Simulation summary

* trigonal Hf2MgP3 [P-3m1, No. 164]: r2SCAN meta-GGA average Bader volume of Mg 5.8 Å^3, average Bader volume of Hf 13.1 Å^3, average Bader volume of P 26.0 Å^3
* monoclinic Cu2In3La2 [C2/m, No. 12]: r2SCAN meta-GGA La 5d PDOS at EF (states/eV/La atom) 0.90, La 4f PDOS at EF (states/eV/La atom) 0.081, Cu 3d PDOS at EF (states/eV/Cu atom) 0.087, In 5s PDOS at EF (states/eV/In atom) 0.036, In 5p PDOS at EF (states/eV/In atom) 0.36
* monoclinic BiCe2Cs3Se6 [C2/m, No. 12]: r²SCAN+rVV10 Js 0.056 T
* monoclinic Ac2F8Ra [C2/m, No. 12]: r2SCAN meta-GGA Ac 6d orbital occupancy per atom 0.9, band center ε_6d − E_VBM of occupied Ac states -1.86 eV, Ac 5f orbital occupancy per atom 0.4, band center ε_5f − E_VBM of occupied Ac states -1.32 eV, F 2p orbital occupancy per atom 5.6, band center ε_2p − E_VBM of occupied F states -1.17 eV
* Zr6AgTe2 [P-62m]: r2SCAN meta-GGA worst-axis resistivity scaling figure of merit ρ0 × λ 89.5 ×10⁻¹⁶ Ω m²
* rhombohedral LaN2Nd [R-3m, No. 166]: r2SCAN meta-GGA heat of formation -1.55 eV/atom
* tetragonal Al2Zr3 [P4/mbm, No. 127]: r2SCAN meta-GGA B0 112 GPa
* monoclinic CsTeTl [C2/m, No. 12]: r²SCAN+rVV10 Vzz(Te) -10.5 ×10²¹ V/m², electric field gradient asymmetry η at the tellurium nucleus 0.10
* triclinic FrS3V [P-1, No. 2]: r²SCAN+rVV10 calculated direct band gap 0.64 eV, calculated band-gap energy (incl. SOC) 0.53 eV
* monoclinic Ge2La6PTe3 [C2/m, No. 12]: r²SCAN+rVV10 mean Bader effective charge QB of La 1.59 e, mean Bader effective charge QB of Ge -1.88 e, mean Bader effective charge QB of P -1.82 e, mean Bader effective charge QB of Te -1.32 e
* rhombohedral Ca2IrZn3 [R-3m, No. 166]: r2SCAN meta-GGA dNN(Ir–Zn) 2.68 Å, dNN(Ca–Zn) 3.10 Å
* tetragonal CGaHfSc2 [P4/mmm, No. 123]: r2SCAN meta-GGA elastic tensor component C11 268 GPa, elastic tensor component C12 36.9 GPa, elastic tensor component C13 45.4 GPa, elastic tensor component C33 326 GPa, elastic tensor component C44 90.6 GPa, elastic tensor component C66 82.1 GPa
* tetragonal Ca2Cu4GaSn3 [P-4m2, No. 115]: r2SCAN meta-GGA imaginary part of the interband dielectric function at 0.5 eV 49, imaginary part of the interband dielectric function at 0.75 eV 35, imaginary part of the interband dielectric function at 1 eV 18, imaginary part of the interband dielectric function at 1.25 eV 16, imaginary part of the interband dielectric function at 1.5 eV 17, imaginary part of the interband dielectric function at 2 eV 9.8
* PdPt2Al2 [P4/mbm]: r2SCAN meta-GGA unscreened free-electron (Drude) plasma energy 5.64 eV, smallest principal value of unscreened ħω_p 4.98 eV, energy of the lowest-lying plasmon 15.72 eV, plasmonic figure of merit −ε′/ε″ at 633 nm 0.12, solar absorptance αs (opaque) 38 %, T_lum (film thickness 10 nm) 25 %
* BaPd [Cmcm]: r2SCAN meta-GGA worst-axis resistivity scaling figure of merit ρ0 × λ 140 ×10⁻¹⁶ Ω m²
* tetragonal Ge2LaRu2 [I4/mmm, No. 139]: r2SCAN meta-GGA mean Bader effective charge QB of La 1.60 e, mean Bader effective charge QB of Ru -0.60 e, mean Bader effective charge QB of Ge -0.20 e